DFT results

According to RPBE, Ti at the fcc Cu Σ5 (210)[001] symmetric tilt GB (solute coverage of one atom per 0.86 nm²) (remark: the same calculation in r2SCAN missed its lab check) has a segregation energy from a substitutional site in bulk Cu (negative if bound) (most stable site) of -0.29 eV.